Simulation summary

We ran transition-state theory on rev-vdW-DF2//r²SCAN+rVV10 on the reaction Ru(dmbd)(CO)3 → Ru(dmbd)(CO)2* + CO (Ru(dmbd)(CO)3 = tricarbonyl(2,3-dimethylbutadiene)ruthenium) on TiN(111) slab with NH groups filling all the positions that would continue the N sublattice (0.93 nm² cell, gas at 10 Pa) (remark: this method missed its lab check on sticking probabilities; a product has no bond to the surface, and might desorb; the saddle may be that of another motion) and found that its log10 of the reverse rate constant in s⁻¹ at 250 °C is 9.9.